{"formula": "clean (110) surface of GaAs", "case": "surface As atom (bonded to H and 3 Ga; 0.6 Å below the adsorbate-free surface's top heavy atom) beside the adsorbed product of the step N2H4 → NHNH2* + H* (N2H4 dissociates at a bond to H), at a coverage of 0.74/nm²", "xc": "r2SCAN on r2SCAN+rVV10 geometries", "remark": "the product may have lower forms", "ground-state Bader charge of As [e]": -0.30, "Q_Bader of As (final state, incl. core-hole charge) [e]": -0.38}
{"formula": "bare InAs(110)", "case": "surface As atom (bonded to 3 In, and to Al of the adsorbate; 0.2 Å below the adsorbate-free surface's top heavy atom; one of 2 alike) beside the adsorbed product of the step AlMe3 → AlMe2* + Me*, coverage 0.64 per nm²", "xc": "r2SCAN on r2SCAN+rVV10 geometries", "remark": "the product may have lower forms", "ground-state Bader charge of As [e]": -1.07, "Q_Bader of As (final state, incl. core-hole charge) [e]": -1.00, "CLS_max − CLS_min for As 3d5/2 over like atoms (initial state) [eV]": 0.21}
{"formula": "CuAu-I ordered In₀.₅Ga₀.₅As", "case": "palladium replacing gallium, In and Ga in alternate (001) planes (the real alloy is mostly random), charge -1, atom: As with 1 Ga at 2.42 Å, 1 Pd at 2.47 Å and 2 In at 2.62 Å, 2.5 Å from the defect", "xc": "r2SCAN meta-GGA", "ground-state Bader charge of As [e]": -0.52, "change in As Bader charge relative to the perfect crystal [e]": 0.17}